First-principles data

tetragonal NaSbV2O6 in P4mm by DFT (r2SCAN) -> magnetic moment per atom 0.00 μB/atom
BiSbO4 in P21/c by HSE06@PBE -> theoretical bandgap 2.64 eV
2H-gold by DFT (r2SCAN) -> average Fermi velocity 13.40 10⁵ m/s
monoclinic W2Ta2STe7 in Cm by rev-vdW-DF2 (remark: doubtful) -> DOS within ~0.4 eV of EF 0.510 states/eV per atom